r²SCAN predicts that KLaNbMoO6 (P21, #4) has a total magnetic moment per atom of 0.02 μ_B/atom.
r2SCAN+rVV10 gives cesium mercury chloride (Cs3HgCl5) (P2221, #17) a total magnetic moment per atom of 0.00 μ_B/atom.
r²SCAN predicts that gadolinium ruthenium hydride (Gd2RuH6) (Fm-3m, #225) has a total magnetic moment per atom of 1.73 μ_B/atom.
r2SCAN+U+rVV10 predicts that FeHPO4 (P21) has a total magnetic moment per atom of 0.00 μ_B/atom.
GGA-PBE gives NaPb3 intermetallic (Pm-3m, #221) a total magnetic moment per atom of 0.00 μ_B/atom.
r2SCAN+rVV10 predicts that rubidium actinium sulfide (RbAcS2) (R-3m, #166) has a total magnetic moment per atom of 0.00 μ_B/atom.
r2SCAN+U+rVV10 gives rubidium manganese gold fluoride (Rb2MnAuF8) (C2/m, #12) a total magnetic moment per atom of 0.00 μ_B/atom.
HSEsol gives Li2CdGeS4 (Pmn21) a total magnetic moment per atom of 0.00 μ_B/atom.
r²SCAN gives potassium beryllium iridium oxide (K2Be2Ir2O9) (P-3m1, #164) a total magnetic moment per atom of 0.00 μ_B/atom.
PBE+U predicts that BiFeO3 (P213) has a total magnetic moment per atom of 0.00 μ_B/atom. When BiFeO3 (perovskite) is measured, the saturation moment per atom is 0.01 μB (in a saturating field, 5 K, weak ferromagnetism of canted antiferromagnet, epitaxial film, SQUID magnetometry).
r²SCAN gives La3Ru4Cu2Ga9 intermetallic (Cmmm, #65) a total magnetic moment per atom of 0.00 μ_B/atom.
GGA-PBE gives layered perovskite K2ZnF4 a total magnetic moment per atom of 0.00 μ_B/atom.
r²SCAN gives titanium beryllium boride (TiBeB2) (Cmcm, #63) a total magnetic moment per atom of 0.00 μ_B/atom.
r2SCAN+U gives lithium vanadium bromide (LiV2Br6) (Fdd2, #43) a total magnetic moment per atom of 0.56 μ_B/atom.
r²SCAN predicts that ZrNiBe intermetallic (Pnma, #62) has a total magnetic moment per atom of 0.00 μ_B/atom.
HSE gives NaLa2NbO6 (P21/c) a total magnetic moment per atom of 0.00 μ_B/atom.
r2SCAN+U+rVV10 gives lithium vanadium bromide (LiVBr4) (P21/c, #14) a total magnetic moment per atom of 0.33 μ_B/atom.
GGA-PBE predicts that BeSO4 (I-4, #82) has a total magnetic moment per atom of 0.00 μ_B/atom.
r²SCAN gives HB3O5 (Pca21) a total magnetic moment per atom of 0.00 μ_B/atom.
r²SCAN gives Na5Mn6Sb4As2 (Cmm2, #35) a total magnetic moment per atom of 0.00 μ_B/atom.
r²SCAN gives PTeO3F3 (P21/c, #14) a total magnetic moment per atom of 0.00 μ_B/atom.
r²SCAN gives Sc3Zr2Ga3 intermetallic (P63/mcm, #193) a total magnetic moment per atom of 0.00 μ_B/atom.
GGA-PBE predicts that MnScO3 (P21/c) has a total magnetic moment per atom of 0.00 μ_B/atom.
r²SCAN predicts that GdHg2Cd intermetallic (Fm-3m, #225) has a total magnetic moment per atom of 0.00 μ_B/atom.
r2SCAN+rVV10 predicts that sodium scandium bromide (Na3ScBr6) (Fm-3m, #225) has a total magnetic moment per atom of 0.00 μ_B/atom.
r2SCAN+rVV10 gives lanthanum nickel selenide (La5NiSe4) (R-3m, #166) a total magnetic moment per atom of 0.09 μ_B/atom.
r2SCAN+rVV10 predicts that magnesium hafnium oxide (MgHfO3) (R-3, #148) has a total magnetic moment per atom of 0.00 μ_B/atom.
HSE gives potassium beryllium fluoride (KBeF3) (Pm-3m, #221) a total magnetic moment per atom of 0.00 μ_B/atom.
r2SCAN+U gives Mn3O5 (C2/c) a total magnetic moment per atom of 1.38 μ_B/atom.
optB86b-vdW predicts that lead oxide (PbO) (R3, #146) has a total magnetic moment per atom of 0.00 μ_B/atom.
r²SCAN gives cerium cobalt phosphide (Ce3Co8P6) (Amm2, #38) (remark: the magnetic order is undecided) a total magnetic moment per atom of 0.21 μ_B/atom.
r²SCAN predicts that Th2Fe2Si2C (C2/m, #12) has a total magnetic moment per atom of 0.00 μ_B/atom.